Simulation summary

We ran HSE06 on the holmium copper oxide HoCu2O4 (#15) and found that its cell volume per atom is 11 Å3/atom.

When the barium iridium telluride BaIrTe3 (#14) is calculated with r2SCAN, the theoretical density is 6.95 g/cc, the E_hull (compound itself excluded from the hull) is 155 meV/atom and the atomization energy per atom is 4.10 eV atom⁻¹.